{"compound": "(001) Cs₃HF₂ surface", "space_group": "#71", "system": "12.8-Å-thick slab", "method": "HSE06@PBE", "electron affinity χ [eV]": 0.64}
{"compound": "magnesium zinc oxide (MgZnO₂)", "space_group": "#156", "system": "(112̄0)-oriented surface, 9.9-Å-thick slab", "method": "PBEsol", "electron affinity χ [eV]": 3.91}
{"compound": "(112̄0) AuGaSeTe surface", "space_group": "#160", "system": "8.6-Å-thick slab", "method": "rVV10", "electron affinity χ [eV]": 4.38}
{"compound": "indium gallium antimonide (InGaSb₂)", "space_group": "#156", "system": "(112̄0)-oriented surface, 11.1-Å-thick slab", "method": "PBEsol", "electron affinity χ [eV]": 3.89}
{"compound": "zinc sulfide (ZnS)", "system": "film with its surfaces parallel to the (110) planes, ≈10-Å-thick layer", "method": "SCAN", "electron affinity χ [eV]": 3.35}
{"compound": "ZrO2", "space_group": "P42/nmc", "system": "(100) surface, 3.6 Å film", "measured": "ZrO2 (phase not stated): electron affinity 2.5 eV", "method": "PBEsol", "electron affinity χ [eV]": 2.64}
{"compound": "(101̄0) Hf₃As₂S₃ surface", "space_group": "#189", "system": "6.2-Å-thick slab", "method": "PBE", "electron affinity χ [eV]": 3.54}
{"compound": "Ga₂TeSe", "space_group": "#160", "system": "2D slab, 2L", "method": "optB86b-vdW", "remark": "doubtful", "electron affinity χ [eV]": 4.07}